Within SevenNet-l3i5 (machine-learned potential), HfV2MoN4 (P2/m) is found to have a VRH shear modulus G of 101.7 GPa, a modulus of elasticity (Hill average) of 269.6 GPa, a Hill-averaged Poisson ratio of 0.326, a polycrystalline P-wave velocity of 6.613 km/s, a transverse elastic wave velocity in the polycrystal of 3.361 km/s and a Debye characteristic temperature from elastic data of 521.0 K.